Calculated properties

Compound; Space group; Case; Method; Remark; Top optical phonon [cm⁻¹]; measured
Bi4Br3ClSe4; Cm, monoclinic; -; r2SCAN+D3(BJ); without LO-TO splitting; 198; -
In4BAs2PSb2; Cm; -0.8% biaxial strain in the (001) plane; MACE-MPA-0 (machine-learned potential); without LO-TO splitting; 448; -
CsKNa2Te2; P4mm, tetragonal; +1.2% biaxial strain in the (110) plane; PET-OMat-S (machine-learned potential); without LO-TO splitting; 169; -
YHOSe; P21/m; -4.5% biaxial strain in the (001) plane; HSE06; without LO-TO splitting; 3713; -
AgGa2Zr; P4/mmm, tetragonal; +3% biaxial strain in the (001) plane, other dimensions held; r²SCAN; without LO-TO splitting; 198; -
W2GeSi3; P4/mmm; -; HSE06; without LO-TO splitting; 448; -
Zr2PdH2; I4/mmm; -; PBEsol; without LO-TO splitting; 1164; -
NiP4Pd3Ru4; P-43m, cubic; -; r²SCAN; without LO-TO splitting; 418; -
SrMgPO4F; C2/c; -; PBEsol0; without LO-TO splitting; 1082; -
CrGaRu2; Fm-3m, cubic; -; r²SCAN; without LO-TO splitting; 232; -
Cd4SSe3; Pm, monoclinic; +1.6% biaxial strain in the (001) plane; PBEsol; without LO-TO splitting; 257; -
AlBN2; R3m, rhombohedral; at 20 GPa; r²SCAN; without LO-TO splitting; 1233; -
Pd2Ta; Immm, orthorhombic; -2.25% biaxial strain in the (100) plane; r²SCAN; without LO-TO splitting; 223; -
BiRhSe; P2_13, cubic; at 10 GPa; HSE12s; without LO-TO splitting; 272; -
GaPO4; C2221; -; PET-OMAD-S (machine-learned potential); without LO-TO splitting; 1146; -
Al3Cu2Mo; P4/mmm, tetragonal; -; EAM (force field); "doubtful: it relaxed to a cell whose proportions differ from the given one's by over 8%; without LO-TO splitting"; 273; -
Hf2PtSi2; Immm; -; vdW-DF2; without LO-TO splitting; 435; -
B2Co2Hf; I4/mmm, tetragonal; -; PBEsol; without LO-TO splitting; 587; -
AlCo7; Fm-3m, cubic; +0.75% uniaxial strain along [001]; PET-OMat-S (machine-learned potential); without LO-TO splitting; 364; -
Co3Hf; Pm-3m, cubic; on the lattice of HfIr3; PET-OMat-S (machine-learned potential); without LO-TO splitting; 152; -
CNbZr2; Cmcm, orthorhombic; +3% biaxial strain in the (010) plane, other dimensions held; PET-OMat-S (machine-learned potential); without LO-TO splitting; 429; -
rhombohedral GeTe; -; +1% biaxial strain in the (0001) plane; PBEsol; without LO-TO splitting; 115; unstrained GeTe (rhombohedral, R3m): highest zone-centre phonon = 122 cm⁻¹ (A1 mode, Raman)
PdSb2; Pnnm, orthorhombic; +1.2% uniaxial strain along [010]; PET-OMAD-S (machine-learned potential); without LO-TO splitting; 201; -
CoCuPt; P4/nmm, tetragonal; -; MACE-MPA-0 (machine-learned potential); without LO-TO splitting; 221; -
CdHg2MgSe4; P3m1, trigonal; -; PET-OMAD-S+D3(BJ) (machine-learned potential); without LO-TO splitting; 291; -
CdGeO4Sn; Pmc2_1, orthorhombic; -; PBEsol; without LO-TO splitting; 613; -
Mo3N4Ta; P-3m1, trigonal; -; MACE-MPA-0 (machine-learned potential); without LO-TO splitting; 589; -
H2In2SeTe; P-6m2, hexagonal; -; PBEsol; without LO-TO splitting; 696; -
InGa2Al2As5; I-4m2; +1.5% uniaxial strain along [110]; PBEsol; without LO-TO splitting; 370; -
CaCu4In; F-43m, cubic; +1.5% uniaxial strain along [001]; PET-OMat-S (machine-learned potential); without LO-TO splitting; 240; -
tetragonal Pt2Si; -; -1.2% biaxial strain in the (100) plane; PBEsol; without LO-TO splitting; 348; -
Br3Cu; R-3m, rhombohedral; on the lattice of AgBr3; r²SCAN; without LO-TO splitting; 146; -